Computed values

We ran r2SCAN on V_Ga near the interface of Al2O3 with the As-terminated (001) face of In0.5Ga0.5As (8.4 Å into the In0.5Ga0.5As from interface 2, the lower As-terminated (001) face of In0.5Ga0.5As against Al2O3, at a site bonded to 4 As) (remark: one site in one model; a metastable level in HSE06; the same calculation in HSE06 missed its lab check) and found that its Fermi level position above the In0.5Ga0.5As VBM where the stable charge state changes between -1 and -2 is 0.02 eV.
We ran PBEsol on RuSi (space group Pm-3m, cubic) (in biaxial tension in (111), equal strains in the plane, free along its normal) (remark: past the first instability in r2SCAN) and found that its true stress averaged over the two in-plane directions at ε_biax = 18% is 37.8 GPa, its true stress averaged over the two in-plane directions at ε_biax = 20% is 38.2 GPa, its true stress averaged over the two in-plane directions at ε_biax = 22% is 38.2 GPa, its true stress averaged over the two in-plane directions at ε_biax = 24% is 37.8 GPa and its true stress averaged over the two in-plane directions at ε_biax = 26% is 37.1 GPa.
When the gas-phase ion-pair formation e⁻ + PMe2(SiMe3) → PMe2⁻ + SiMe3⁺ + e⁻ is calculated with r2SCAN-D4//ωB97X-D3(BJ) (remark: not checked against measurements), the thermochemical threshold at 0 K is 8.66 eV.
When the band of the Si-N stretch of NH2 bonded to Hf and Si (4 modes per cell) at the reacting site after the step N-H* + Hf(OMe)4 → N-Hf(OMe)3* + MeOH on (0001) face of beta-Si3N4 carrying 6.0 NH2 sites and 6.0 NH sites per nm² (1.5 nm² cell) is calculated with r2SCAN+rVV10 (remark: not checked against measurements; the product may have lower forms), the infrared intensity I_⊥ (per cell, field perpendicular to the surface plane) is 230 km/mol.
We ran r2SCAN+rVV10 on rescaled rev-vdW-DF2 geometries on substitutional Zn at a site 3.6 Å below the Cu(100) surface (remark: the same calculation in rev-vdW-DF2 missed its lab check on pure metals) and found that its E_sub (Zn replacing Cu, solid Zn and Cu as references) is -0.26 eV and its E_seg (vs. equivalent site 5.4 Å deep, negative when this site is preferred) is 0.00 eV.
We ran rev-vdW-DF2 on the band of the Si-O stretch of O bonded to Al and Si (mixed with the Al-O stretch of O bonded to Al and Si; one mode per cell) at the reacting site after the step O-SiMe3* + AlCl3 → O-AlCl2* + SiMe3Cl (earlier: SiMe3(NMe2) binds at O-H and loses NMe2 as HNMe2) on Q³ α-cristobalite SiO2(101) surface (4.9 SiOH nm⁻²) (1.6 nm² cell) (remark: the product may have lower forms) and found that its bond length averaged over the stretching bonds is 1.607 Å.
When aqueous [Sc(C2H5O7P2)(H2O)4] (pentagonal bipyramidal, singlet, ligand bound by 3 phosphoryl O, protonated at alcohol O and phosphoryl O; ligand, in any protonation state: 1-hydroxyethane-1,1-diphosphonate) is calculated with B3LYP-D4/C-PCM with no outer waters, the d(O–H) of the most positively charged hydrogen is 0.971 Å, the zero point energy E_ZP is 511.6 kJ/mol and the coordination number of Sc is 7.
We ran r2SCAN on a Zn atom (neighbours O at 1.88, 1.92, 1.99 and 2.04 Å; nearest metal Zn at 2.94 Å; 2.89 Å from the defect) at an O vacancy (charge +2; the missing O was bonded to 1 Ga and 3 Zn; nearest metals Zn at 2.5 Å, Zn at 2.7 Å, Zn at 2.8 Å, Zn at 2.9 Å and Ga at 3.0 Å) in amorphous Ga-Zn-O with Ga:Zn = 1:2 (remark: such values missed their lab check; a learned potential made the glass; includes a lasting rearrangement of the glass) and found that its ⁶⁷Zn quadrupole coupling C_Q (eQV_zz/h) is -21.4 MHz and its asymmetry parameter of the nuclear quadrupole interaction is 0.54.